Simulation summary

Ba3SSe2 (P-3m1) (+2% biaxial strain in the (11-20) plane, other dimensions held) was studied in PBEsol0, where its calculated electronic band gap equals 3.46 eV.

NpRh₂Si₂ (I4/mmm, tetragonal) was studied in HSE12, where its calculated electronic band gap equals 0.00 eV.